Within r²SCAN+SOC, Mg3Ti2 (R-3m) (on the lattice of Mg3Hf2) is found to have a density of states within about 0.2 eV of the Fermi energy of 0.723 states/eV per atom.
Within r²SCAN, Zr2Al (I4/mcm) is found to have a lowest Γ-point phonon frequency excluding acoustic modes (imaginary reported as negative) of 103.0 cm^-1.